Computed values

When a slab model of the (100) surface of Zr2Ni2Sb (thickness t ≈ 10 Å (ordered-cell indices)) is calculated with PBEsol+DMFT, the maximum PM-phase persistent d-shell moment is 0.061 μ_B, the largest instantaneous d-electron local moment is 1.029 μ_B and the quasiparticle mass enhancement 1/Z is 1.101.
We ran PET-OMat-S (machine-learned potential) on tetragonal ScZrRuAg (P4mm, tetragonal) and found that its enthalpy of formation is -0.4 eV per atom.
We ran HSE06 on a hexagonal ZrCu3(0001) slab (P63/mmc, hexagonal) (8.4 Å slab) and found that its DOS within ~0.2 eV of EF is 0.609 states/eV per atom.
When the neutral Sr vacancy (V_{Sr}) in tetragonal Sr2MgRhO6 (I4/m, tetragonal) (simulation box of 30 atoms) is calculated with HSE06 (remark: not the ground state), the DOS within ~0.4 eV of EF is 0.098 states/eV per atom, the spin polarization near EF is -99.04 %, the total magnetization of the cell is 11 μ_B and the largest on-site spin moment is 1.429 μ_B.